Compound & Space group & System & Functional & Remark & Result \\
\hline
Al9Nb2Ta & Fmmm & - & r²SCAN & - & formation energy per atom -0.45 eV/atom \\
Au2BaRh & R-3m & - & GGA-PBEsol & without LO-TO splitting & highest-frequency Γ mode without LO–TO splitting 190 cm^-1 \\
CaAl2Te4 & I422 & on the lattice of SrAl2Te4 & BEEF-vdW & - & calculated band-gap energy 1.48 eV \\
Hf3Sn & Pm-3m & - & r²SCAN & - & softest optical mode frequency at q = 0 (negative if unstable) 120.5 cm^-1 \\